| formula | system | functional | remark | adsorption energy E<sub>ads</sub> before reaction (negative = exothermic) [eV] | reaction energy from separated reactants to product [eV] |
|---|---|---|---|---|---|
| (101)-oriented α-cristobalite SiO<sub>2</sub> with 4.9 single surface silanol groups per square nanometer | etch step (*O)2SiF2 + CH3F(g) → (*O)SiF3 + *OCH3 (CH3F breaking the Si-O back bond; once the site has reacted with 1 HF), supercell cross-section 1.63 nm² | rev-vdW-DF2//r²SCAN+rVV10 | not checked against measurements | -0.43 | -0.25 |